LAK + Landauer transport gives the asymmetric 48.2° grain boundary (5 -7 1)/(-1 -1 1) (Σ15) in fluorite NiSi2 (remark: the same calculation in r2SCAN missed its lab check on pure metals' clean boundaries; a form of nearly equal energy has another resistance) a specific resistance of 4.48 fΩ m², a mean electron reflection probability (incident from the (5 -7 1) grain) of 70.0 %, a mean electron reflection probability (incident from the (-1 -1 1) grain) of 71.4 % and a Landauer conductance per area of 0.1577 ×10¹⁵ S/m². r2SCAN + Landauer transport predicts that the bcc Mo(110) / 7.2 N atoms per nm² / hcp Ru(0001) junction (listed from the bottom up, matched at 14:15 surface cells, strained by up to 1.4%, each crystal's close-packed rows turned from the last one's by 11°) (remark: this method missed its lab check on sharp joins of pure metals; an idealized interface) has a specific resistance of 1.17 fΩ m², a mean electron reflection probability (incident from the lower Mo) of 55.2 %, a mean electron reflection probability (incident from the upper Ru) of 68.3 % and a Landauer conductance per area of 0.5288 ×10¹⁵ S/m². r2SCAN + Landauer transport gives the Σ41 (540)[001] symmetric tilt grain boundary in fcc Al (remark: this method missed its lab check) a specific resistance of 0.296 fΩ m², a mean electron reflection probability of 28.8 % and a Landauer conductance per area of 0.9749 ×10¹⁵ S/m². PBEsol + Landauer transport predicts that the C11b MoSi2(110) / about 5 Å of melt-quenched TiN / C11b MoSi2(110) junction (the lowest in energy of 3 small samples, listed from the bottom up, close-packed rows parallel) (remark: the same calculation in r2SCAN missed its lab check on sharp joins of pure metals; a learned potential made the glass; the film has reacted with the leads; sensitive to the cell, as the crystal has few channels) has a specific resistance of 17.6 fΩ m², a mean electron reflection probability of 68.3 % and a Landauer conductance per area of 0.03878 ×10¹⁵ S/m². PBEsol + Landauer transport gives the C11b MoSi2(110) / Si-terminated fluorite NiSi2(111) junction (listed from the bottom up, matched at 3:4 surface cells, strained by up to 1.5%, close-packed rows parallel) (remark: the same calculation in r2SCAN missed its lab check on sharp joins of pure metals; an idealized interface; sensitive to the cell, as the crystal has few channels; a lower structure may exist) a specific resistance of 8.35 fΩ m², a mean electron reflection probability (incident from the lower MoSi2) of 38.4 %, a mean electron reflection probability (incident from the upper NiSi2) of 87.2 % and a Landauer conductance per area of 0.07521 ×10¹⁵ S/m². LAK + Landauer transport predicts that the asymmetric 33.6° grain boundary (-2 -13 5)/(-3 -3 2) (Σ33) in bcc W (remark: the same calculation in r2SCAN missed its lab check) has a specific resistance of 1.62 fΩ m², a mean electron reflection probability (incident from the (-2 -13 5) grain) of 55.4 %, a mean electron reflection probability (incident from the (-3 -3 2) grain) of 53.5 % and a Landauer conductance per area of 0.3358 ×10¹⁵ S/m². LAK + Landauer transport predicts that the Ta-terminated rock-salt TaN(111) / C11b MoSi2(110) junction (written bottom/top, 7:3 surface unit cells matched, mismatch strain up to 2.6%, each crystal twisted by 19° from the previous one (close-packed rows)) (remark: the same calculation in r2SCAN missed its lab check on sharp joins of pure metals; an idealized interface; may not be converged; sensitive to the cell, as the crystal has few channels) has a specific resistance of 9.45 fΩ m², a mean electron reflection probability (incident from the lower TaN) of 95.9 %, a mean electron reflection probability (incident from the upper MoSi2) of 34.8 % and a Landauer conductance per area of 0.06912 ×10¹⁵ S/m². LAK + Landauer transport gives the (501)[010] symmetric tilt grain boundary in θ-CuAl2 (remark: the same calculation in r2SCAN missed its lab check on pure metals' clean boundaries; may include another fault beside the boundary) a specific resistance of 1.09 fΩ m², a mean electron reflection probability of 50.1 % and a Landauer conductance per area of 0.4576 ×10¹⁵ S/m². PBEsol + Landauer transport predicts that the metal-to-metal interface of fcc Rh(111) with an interfacial C dose of 12.4 × 10¹⁴ at/cm² (bottom to top, close-packed rows parallel, leads twinned) (remark: the same calculation in r2SCAN missed its lab check on sharp joins of pure metals; an idealized interface; a lower structure may exist) has a specific resistance of 0.612 fΩ m², a mean electron reflection probability of 57.0 % and a Landauer conductance per area of 0.9311 ×10¹⁵ S/m². LAK + Landauer transport gives the hcp Ru(0001) / 2 atomic planes of hcp Ti(0001) / hcp Ru(0001) junction (written from the bottom layer up, lattice-matched with 16:13:16 surface cells, strains up to 1.5%, close-packed rows misoriented by 14° at the lower interface and 14° at the upper) (remark: the same calculation in r2SCAN missed its lab check on sharp joins of pure metals; an idealized interface; a layer is distorted or partly rebuilt) a specific resistance of 1.12 fΩ m², a mean electron reflection probability of 65.4 % and a Landauer conductance per area of 0.5837 ×10¹⁵ S/m². LAK + Landauer transport gives the molybdenum/tantalum/molybdenum junction (all body-centered cubic, (110) interfaces, 2 atomic layers of tantalum) (bottom layer first, strain at most 3.1%, close-packed rows parallel) (remark: the same calculation in r2SCAN missed its lab check on sharp joins of pure metals; an idealized interface) a specific resistance of 0.819 fΩ m², a mean electron reflection probability of 47.0 % and a Landauer conductance per area of 0.5736 ×10¹⁵ S/m². PBEsol + Landauer transport predicts that the fcc Ir(111)/Ta-terminated NaCl-type TaN(111) (3 atomic layers)/fcc Ir(111) stack (bottom-up layer order, 4:3:4 surface meshes in the common cell, largest strain 0.7%, in-plane misorientation of close-packed rows 30° between layers 1 and 2 and 30° between layers 2 and 3, crystal axes of the two leads aligned) (remark: the same calculation in r2SCAN missed its lab check on sharp joins of pure metals; an idealized interface) has a specific resistance of 0.897 fΩ m², a mean electron reflection probability of 63.1 % and a Landauer conductance per area of 0.7027 ×10¹⁵ S/m². PBEsol + Landauer transport gives the Σ67 (337)[1-10] symmetric tilt grain boundary in rock-salt TiN (remark: the same calculation in r2SCAN missed its lab check on pure metals' clean boundaries) a specific resistance of 1.63 fΩ m², a mean electron reflection probability of 67.4 % and a Landauer conductance per area of 0.4129 ×10¹⁵ S/m². PBEsol + Landauer transport gives the Ta-terminated rock-salt TaN(111) / L12 Al3Sc(111) junction (listed from the bottom up, matched at 13:4 surface cells, strained by up to 1.6%, each crystal's close-packed rows turned from the last one's by 14°) (remark: the same calculation in r2SCAN missed its lab check on sharp joins of pure metals; an idealized interface) a specific resistance of 2.00 fΩ m², a mean electron reflection probability (incident from the lower TaN) of 81.3 %, a mean electron reflection probability (incident from the upper Al3Sc) of 42.7 % and a Landauer conductance per area of 0.3094 ×10¹⁵ S/m². PBEsol + Landauer transport predicts that the fcc Cu(111)/N-terminated NaCl-type TiN(111) (15 atomic layers)/fcc Cu(111) stack (bottom-up layer order, 13:9:13 surface meshes in the common cell, largest strain 1%, in-plane misorientation of close-packed rows 14° between layers 1 and 2 and 14° between layers 2 and 3, crystal axes of the two leads aligned) (remark: the same calculation in r2SCAN missed its lab check on sharp joins of pure metals; an idealized interface) has a specific resistance of 2.48 fΩ m², a mean electron reflection probability of 73.4 % and a Landauer conductance per area of 0.2964 ×10¹⁵ S/m². PBEsol + Landauer transport gives the C11b WSi2 (9 -1 2)/(0 1 -5) 91° asymmetric grain boundary (remark: the same calculation in r2SCAN missed its lab check on pure metals' clean boundaries; a lower structure may exist; sensitive to the cell, as the crystal has few channels) a specific resistance of 12.1 fΩ m², a mean electron reflection probability (incident from the (9 -1 2) grain) of 61.4 %, a mean electron reflection probability (incident from the (0 1 -5) grain) of 68.2 % and a Landauer conductance per area of 0.05360 ×10¹⁵ S/m². PBEsol with spin–orbit coupling + Landauer transport predicts that the C11b WSi2(110) / one sheet of graphene / C11b WSi2(110) junction (listed from the bottom up, matched at 4:13:4 surface cells, strained by up to 1.2%, each crystal's close-packed rows turned from the last one's by 16° then 16°, taking the sheet's zigzag rows) (remark: the same calculation in r2SCAN missed its lab check on sharp joins of pure metals; an idealized interface; sensitive to the cell, as the crystal has few channels; a lower structure may exist) has a specific resistance of 29.5 fΩ m², a mean electron reflection probability of 80.3 % and a Landauer conductance per area of 0.02725 ×10¹⁵ S/m². PBEsol + Landauer transport gives the Al-terminated θ-CuAl2(110) / one sheet of h-BN / Al-terminated θ-CuAl2(110) junction (listed from the bottom up, matched at 1:4:1 surface cells, strained by up to 2.2%, each crystal's close-packed rows turned from the last one's by 28° then 28°, taking the sheet's zigzag rows) (remark: the same calculation in r2SCAN missed its lab check on sharp joins of pure metals; an idealized interface; may not be converged) a specific resistance of 32.0 fΩ m², a mean electron reflection probability of 96.8 % and a Landauer conductance per area of 0.03021 ×10¹⁵ S/m². LAK + Landauer transport gives the bcc Mo(110) / I4/mmm Al4Ca(100) junction (written bottom/top, 21:3 surface unit cells matched, mismatch strain up to 0.8%, each crystal twisted by 9° from the previous one (close-packed rows)) (remark: the same calculation in r2SCAN missed its lab check on sharp joins of pure metals; an idealized interface) a specific resistance of 2.97 fΩ m², a mean electron reflection probability (incident from the lower Mo) of 80.5 %, a mean electron reflection probability (incident from the upper Al4Ca) of 49.3 % and a Landauer conductance per area of 0.2185 ×10¹⁵ S/m². r2SCAN + Landauer transport predicts that the [1-100](1 1 -2 12) symmetric tilt GB (tilt axis, then GB plane) in hcp Ru (remark: this method missed its lab check; may not be converged) has a specific resistance of 0.674 fΩ m², a mean electron reflection probability of 53.8 % and a Landauer conductance per area of 0.7981 ×10¹⁵ S/m². LAK + Landauer transport predicts that the asymmetric 48.2° grain boundary (5 -7 1)/(-1 -1 1) (Σ15) in L12 Al3Sc (remark: the same calculation in r2SCAN missed its lab check on pure metals' clean boundaries) has a specific resistance of 1.99 fΩ m², a mean electron reflection probability (incident from the (5 -7 1) grain) of 53.5 %, a mean electron reflection probability (incident from the (-1 -1 1) grain) of 51.5 % and a Landauer conductance per area of 0.2635 ×10¹⁵ S/m². PBEsol + Landauer transport gives the fcc Cu(111) / 7 atomic planes of Ta-terminated rock-salt TaN(111) / 4 atomic planes of hcp Ru(0001) / fcc Cu(111) junction (listed from the bottom up, matched at 13:9:12:13 surface cells, strained by up to 1.6%, each crystal's close-packed rows turned from the last one's by 14° then 30° then 16°, the two leads aligned) (remark: the same calculation in r2SCAN missed its lab check on sharp joins of pure metals; an idealized interface; a lower structure may exist) a specific resistance of 2.63 fΩ m², a mean electron reflection probability of 74.5 % and a Landauer conductance per area of 0.2835 ×10¹⁵ S/m². LDA + Landauer transport gives the hcp Ti(0001) / Al-terminated θ-CuAl2(110) junction (listed from the bottom up, matched at 3:1 surface cells, strained by up to 3%, close-packed rows parallel) (remark: the same calculation in r2SCAN missed its lab check on sharp joins of pure metals; an idealized interface; may not be converged; its magnetic state is unsure) a specific resistance of 6.34 fΩ m², a mean electron reflection probability (incident from the lower Ti) of 82.4 %, a mean electron reflection probability (incident from the upper CuAl2) of 86.0 % and a Landauer conductance per area of 0.1328 ×10¹⁵ S/m². LAK + Landauer transport predicts that the Nb(110)/Cu(111) bcc/fcc interface (written bottom/top, 10:14 surface unit cells matched, mismatch strain up to 1.6%, each crystal twisted by 9° from the previous one (close-packed rows)) (remark: the same calculation in r2SCAN missed its lab check; an idealized interface) has a specific resistance of 0.766 fΩ m², a mean electron reflection probability (incident from the lower Nb) of 63.3 %, a mean electron reflection probability (incident from the upper Cu) of 39.8 % and a Landauer conductance per area of 0.6728 ×10¹⁵ S/m². r2SCAN + Landauer transport predicts that the Σ27 (115)[1-10] symmetric tilt grain boundary in fcc Ir (remark: this method missed its lab check) has a specific resistance of 0.602 fΩ m², a mean electron reflection probability of 55.2 % and a Landauer conductance per area of 0.9169 ×10¹⁵ S/m². r2SCAN + Landauer transport gives the Σ5 (210)[001] symmetric tilt grain boundary in bcc Ta (remark: this method missed its lab check; may include another fault beside the boundary; may depend on the cell's size) a specific resistance of 1.23 fΩ m², a mean electron reflection probability of 68.2 % and a Landauer conductance per area of 0.5532 ×10¹⁵ S/m². PBEsol + Landauer transport predicts that the MnP-type NiSi(010) / about 5 Å of melt-quenched TaN / MnP-type NiSi(010) junction (minimum-energy sample out of 3 small ones, bottom layer first, close-packed directions ∥) (remark: the same calculation in r2SCAN missed its lab check on sharp joins of pure metals; a learned potential made the glass; the film has reacted with the leads) has a specific resistance of 3.99 fΩ m², a mean electron reflection probability of 69.7 % and a Landauer conductance per area of 0.1748 ×10¹⁵ S/m². PBEsol + Landauer transport gives the fcc Ir(111) / B20 CoSi(001) junction (listed from the bottom up, matched at 15:5 surface cells, strained by up to 1%, each crystal's close-packed rows turned from the last one's by 3°) (remark: the same calculation in r2SCAN missed its lab check on sharp joins of pure metals; an idealized interface; sensitive to the cell, as the crystal has few channels; its magnetic state is unsure) a specific resistance of 16.7 fΩ m², a mean electron reflection probability (incident from the lower Ir) of 97.8 %, a mean electron reflection probability (incident from the upper CoSi) of 43.2 % and a Landauer conductance per area of 0.04225 ×10¹⁵ S/m². r2SCAN + Landauer transport predicts that the (3 3 10)/[1-10] STGB in C11b MoSi2 (remark: this method missed its lab check on pure metals' clean boundaries; sensitive to the cell, as the crystal has few channels; may not be converged) has a specific resistance of 15.9 fΩ m², a mean electron reflection probability of 68.3 % and a Landauer conductance per area of 0.04297 ×10¹⁵ S/m². PBEsol + Landauer transport gives the Σ9 (111)/(-1-15)[1-10] asymmetric tilt grain boundary in rock-salt TaC (remark: the same calculation in r2SCAN missed its lab check on pure metals' clean boundaries) a specific resistance of 2.54 fΩ m², a mean electron reflection probability (incident from the (111) grain) of 74.7 %, a mean electron reflection probability (incident from the (-1-15) grain) of 71.6 % and a Landauer conductance per area of 0.2883 ×10¹⁵ S/m². r2SCAN + Landauer transport gives the CsCl-type NiAl(110) / about 10 Å of melt-quenched Ti3SiN4 / CsCl-type NiAl(110) junction (mean of 3 small samples, listed from the bottom up, close-packed rows parallel) (remark: this method missed its lab check on sharp joins of pure metals; a learned potential made the glass; it has moments that may be an artifact) a specific resistance of 6.24 fΩ m². LAK + Landauer transport predicts that the Σ3 (110) twist grain boundary in rock-salt TiC (remark: the same calculation in r2SCAN missed its lab check on pure metals' clean boundaries) has a specific resistance of 29.8 fΩ m², a mean electron reflection probability of 90.6 % and a Landauer conductance per area of 0.03042 ×10¹⁵ S/m².